{"formula": "bare Ru(0001)", "case": "bis(ethylcyclopentadienyl)ruthenium adsorbed on a full inhibitor layer of (diethylamino)trimethylsilane (bound by SiMe3(NEt2) → SiC7H18N* + ½ H2; 1.9 per nm²), less one molecule per cell,, 1.57 nm² cell, gas at 10 Pa", "xc": "transition-state theory on optB88-vdW//r²SCAN+rVV10", "remark": "not checked against measurements; the inhibitors move aside, over an unknown barrier; with estimated vibrations", "log10 of the equilibrium site occupancy (fraction of sites) by the intact molecule at 250 °C, neglecting reactions": 0.0}
{"formula": "adsorbate-free amorphous HfO2", "case": "HfCl4 adsorbed on a full inhibitor layer of aniline (bound by aniline → C6H6N* + H*; 1.7 per nm²), less one molecule per cell,, 1.19 nm² slab cell, gas phase at 10 Pa", "xc": "transition-state theory on optB88-vdW//r²SCAN+rVV10", "remark": "not checked against measurements; one patch of a glass that a learned potential made; the reference layer relaxed to a lower form; with estimated vibrations", "log10 of the equilibrium site occupancy (fraction of sites) by the intact molecule at 250 °C, neglecting reactions": 0.0}
{"formula": "bare (100) face of TiN", "case": "tricarbonyl(trimethylenemethane)ruthenium adsorbed on a full inhibitor layer of diethyl disulfide (bound by Et2S2 → 2 C2H5S*; 2.8 per nm²), 1.78 nm² slab cell, gas phase at 10 Pa", "xc": "transition-state theory on optB88-vdW//r²SCAN+rVV10", "remark": "not checked against measurements; its electronic state is in doubt; with estimated vibrations", "log10 of the equilibrium site occupancy (fraction of sites) by the intact molecule at 250 °C, neglecting reactions": -8.6}
{"formula": "bare W(110)", "case": "HfI4 adsorbed on a full inhibitor layer of butanethiol (bound by BuSH → C4H9S* + ½ H2; 6.1 per nm²), less one molecule per cell,, 1.48 nm² cell, gas at 10 Pa", "xc": "transition-state theory on rev-vdW-DF2//r²SCAN+rVV10", "remark": "not checked against measurements; the reference layer relaxed to a lower form; with estimated vibrations", "log10 of the equilibrium site occupancy (fraction of sites) by the intact molecule at 250 °C, neglecting reactions": -10.1}
{"formula": "a-SiO2 (4.1 OH/nm²)", "case": "dicarbonyl(cyclopentadienyl)(ethyl)ruthenium adsorbed on a full inhibitor layer of acetic acid (bound by AcOH + OH* → C2H3O2* + H2O; 3.4 per nm²), 1.45 nm² slab cell, gas phase at 10 Pa", "xc": "transition-state theory on rev-vdW-DF2//r²SCAN+rVV10", "remark": "not checked against measurements; one patch of a glass that a learned potential made; the slab has a lower form; with estimated vibrations", "log10 of the equilibrium site occupancy (fraction of sites) by the intact molecule at 250 °C, neglecting reactions": -8.6}